Simulation summary

When PdB (Pnma) (cell parameters taken from CoB) is calculated with LDA, the density of states within about 0.2 eV of the Fermi level is 0.217 states/eV per atom. When RbO3Br (R3m) ((0001)-plane biaxial strain: -1%) is calculated with PET-OMAD-S (machine-learned potential), the volume is 17.6 Å³/atom. We ran PBEsol on Pt2Cu3 (P-3m1) (remark: without LO-TO splitting) and found that its top optical phonon is 261 cm-1. When B11 ZrAg (P4/nmm) is calculated with PBEsol, the density of states within about 0.2 eV of the Fermi level is 0.560 states/eV per atom, the mean Fermi velocity is 4.955 10⁵ m/s, the Drude plasma energy (mean over directions) is 4.585 eV, the Drude plasma energy (in the basal plane) is 4.691 eV, the Drude plasma energy (along c) is 4.368 eV and the resistivity times mean free path, ρλ (mean over directions) is 12.77 10⁻¹⁶ Ω m².